Simulation summary

| Crystal | Space group | Case | Theory | Remark | Hf-177 isotropic HFCC [MHz] | ¹⁷⁷Hf dipolar HFC A_dip (A∥ = A_iso + 2A_dip) [MHz] |
|---|---|---|---|---|---|---|
| HfO2 | Pca21 | Y on Hf's site next to Zr on Hf's site, charge +1, spin 1, about C1 symmetry, nucleus: Hf with 7 O at 2.05 to 2.21 Å, 4.2 Å from the atom with the most spin | r²SCAN on HSE06 geometries | the electron may be partly the host's own; the isotropic part lacks core polarization | -10.4 | 0.30 |